According to HISS, Ag₃AsSe₄ (#215) (biaxially strained by -2.4% in the (111) plane) has a strain-induced change in total energy of 6.267 meV per atom and a mean biaxial stress (tension positive) of -1.577 GPa.

According to HSEsol+SOC, ordered LaTa₀.₅Nb₁.₅Ir₂ (#21) has a mean atomic volume of 21 Å^3/atom.

At the PBEsol level, thortveitite-type yttrium disilicate (biaxially strained by +0.75% in the (100) plane) (remark: without LO-TO splitting) shows a highest-frequency Γ mode without LO–TO splitting of 1059 cm-1.

According to r²SCAN, indium(I) selenide (#164) (biaxially strained by -1.5% in the (11-20) plane) has a mean atomic volume of 27 Å^3/atom.

At the rVV10 level, Nb₃MoS₈ (#160) (biaxially strained by +3% in the (0001) plane) shows a mean atomic volume of 20 Å^3/atom.

According to PBEsol, HfZr3Nb4N4 (I4mm) (remark: without LO-TO splitting) has a highest-frequency Γ mode without LO–TO splitting of 564 cm-1.

According to HSE06, AgYPd₂ (#123) has a frequency of the lowest Γ-point optical mode (negative values denote imaginary frequencies) of 104.6 cm-1.

According to SevenNet-l3i5 (machine-learned potential), NiCu₂Al (#123) has a bulk modulus of 152 GPa.

According to SevenNet-l3i5 (machine-learned potential), ScZnIn (F-43m) has a ΔEf of -0.3 eV/atom.

At the LDA level, PbZn₃SSe₃ (#25) shows a theoretical band-gap energy of 0.4 eV.

According to PBEsol, SrHOI (#186) (biaxially strained by -2% in the (0001) plane) has a total (electronic + ionic) dielectric constant of 7.

According to PBEsol, TaNiTi₂ (#123) has a directionally averaged resistivity–mean free path product of 8.683 10⁻¹⁶ Ω m², a resistivity–mean free path product in the basal plane of 7.136 10⁻¹⁶ Ω m², a ρλ along the c-axis of 15.32 10⁻¹⁶ Ω m², a Poisson's ratio from the Hill-averaged bulk and shear moduli of 0.400, a longitudinal acoustic velocity (polycrystalline average) of 4.754 km/s and a polycrystalline transverse sound velocity of 1.940 km/s.